Simulation summary

formula & symmetry & method & result \\
\hline
YbTl3 intermetallic & No. 221 & r2SCAN & plasma frequency 6.94 eV; square root of the mean-square Fermi velocity 8.96 ×10⁵ m/s; ρ·λ 9.39 ×10⁻¹⁶ Ω m² \\
CaLa3Ga4 intermetallic & No. 123 & r2SCAN & plasma frequency 3.58 eV; square root of the mean-square Fermi velocity 4.39 ×10⁵ m/s; ρ·λ 19.1 ×10⁻¹⁶ Ω m²; smallest principal plasma frequency 3.48 eV; ω_p,max 3.77 eV; ρλ product along the best axis 17.4 ×10⁻¹⁶ Ω m² \\
Hf2RuIr intermetallic & No. 63 & r2SCAN & plasma frequency 4.25 eV; square root of the mean-square Fermi velocity 5.04 ×10⁵ m/s; ρ·λ 14.9 ×10⁻¹⁶ Ω m²; smallest principal plasma frequency 3.05 eV; ω_p,max 4.92 eV; ρλ product along the best axis 11.8 ×10⁻¹⁶ Ω m² \\
CuPS3 & R-3 & r²SCAN+rVV10 & plasma frequency 1.41 eV; square root of the mean-square Fermi velocity 1.98 ×10⁵ m/s; ρ·λ 53.1 ×10⁻¹⁶ Ω m²; smallest principal plasma frequency 0.66 eV; ω_p,max 1.66 eV; ρλ product along the best axis 38.7 ×10⁻¹⁶ Ω m² \\
ScAl7 intermetallic & No. 225 & r2SCAN & plasma frequency 7.40 eV; square root of the mean-square Fermi velocity 8.86 ×10⁵ m/s; ρ·λ 8.51 ×10⁻¹⁶ Ω m² \\
Rh2InSn2 & Pmmn & r2SCAN & plasma frequency 4.15 eV; square root of the mean-square Fermi velocity 5.67 ×10⁵ m/s; ρ·λ 18.3 ×10⁻¹⁶ Ω m²; smallest principal plasma frequency 3.30 eV; ω_p,max 4.54 eV; ρλ product along the best axis 15.6 ×10⁻¹⁶ Ω m² \\
AgNbSe2 (silver niobium selenide) & No. 194 & r2SCAN & plasma frequency 1.31 eV; square root of the mean-square Fermi velocity 2.98 ×10⁵ m/s; ρ·λ 90.2 ×10⁻¹⁶ Ω m²; smallest principal plasma frequency 1.24 eV; ω_p,max 1.34 eV; ρλ product along the best axis 79.1 ×10⁻¹⁶ Ω m² \\
Mg2Cu2Si (magnesium copper silicide) & No. 15 & r2SCAN & plasma frequency 4.61 eV; square root of the mean-square Fermi velocity 6.90 ×10⁵ m/s; ρ·λ 17.2 ×10⁻¹⁶ Ω m²; smallest principal plasma frequency 4.35 eV; ω_p,max 4.79 eV; ρλ product along the best axis 15.4 ×10⁻¹⁶ Ω m² \\
Ba3ZnIn intermetallic & No. 63 & r²SCAN+rVV10 & plasma frequency 2.60 eV; square root of the mean-square Fermi velocity 4.21 ×10⁵ m/s; ρ·λ 32.1 ×10⁻¹⁶ Ω m²; smallest principal plasma frequency 1.40 eV; ω_p,max 3.03 eV; ρλ product along the best axis 23.0 ×10⁻¹⁶ Ω m² \\
Sc2ZrZn3 & P4/mmm & r2SCAN & plasma frequency 3.38 eV; square root of the mean-square Fermi velocity 3.57 ×10⁵ m/s; ρ·λ 16.6 ×10⁻¹⁶ Ω m²; smallest principal plasma frequency 2.89 eV; ω_p,max 3.60 eV; ρλ product along the best axis 14.9 ×10⁻¹⁶ Ω m² \\
KCuCrSe3 (potassium copper chromium selenide) & No. 11 & r2SCAN & plasma frequency 1.87 eV; square root of the mean-square Fermi velocity 3.43 ×10⁵ m/s; ρ·λ 50.0 ×10⁻¹⁶ Ω m²; smallest principal plasma frequency 0.19 eV; ω_p,max 2.82 eV; ρλ product along the best axis 21.3 ×10⁻¹⁶ Ω m² \\
La4RuIr & Cmmm & r2SCAN & plasma frequency 2.62 eV; square root of the mean-square Fermi velocity 3.67 ×10⁵ m/s; ρ·λ 27.2 ×10⁻¹⁶ Ω m²; smallest principal plasma frequency 2.40 eV; ω_p,max 2.91 eV; ρλ product along the best axis 21.9 ×10⁻¹⁶ Ω m² \\
AgCuSn2Te4 (silver copper tin telluride) & No. 42 & r²SCAN+rVV10 & plasma frequency 2.75 eV; square root of the mean-square Fermi velocity 6.65 ×10⁵ m/s; ρ·λ 49.8 ×10⁻¹⁶ Ω m²; smallest principal plasma frequency 1.29 eV; ω_p,max 4.38 eV; ρλ product along the best axis 23.2 ×10⁻¹⁶ Ω m² \\
V4InC2S & No. 187 & r2SCAN & plasma frequency 3.71 eV; square root of the mean-square Fermi velocity 2.97 ×10⁵ m/s; ρ·λ 11.9 ×10⁻¹⁶ Ω m²; smallest principal plasma frequency 2.52 eV; ω_p,max 4.17 eV; ρλ product along the best axis 9.47 ×10⁻¹⁶ Ω m² \\
Rh4ZnSi2 (rhodium zinc silicide) & No. 123 & r2SCAN & plasma frequency 6.23 eV; square root of the mean-square Fermi velocity 8.06 ×10⁵ m/s; ρ·λ 10.7 ×10⁻¹⁶ Ω m²; smallest principal plasma frequency 6.05 eV; ω_p,max 6.31 eV; ρλ product along the best axis 10.4 ×10⁻¹⁶ Ω m² \\
Ba4Ag3Au & Pmm2 & r2SCAN & plasma frequency 3.56 eV; square root of the mean-square Fermi velocity 4.84 ×10⁵ m/s; ρ·λ 19.9 ×10⁻¹⁶ Ω m²; smallest principal plasma frequency 2.67 eV; ω_p,max 4.30 eV; ρλ product along the best axis 13.9 ×10⁻¹⁶ Ω m² \\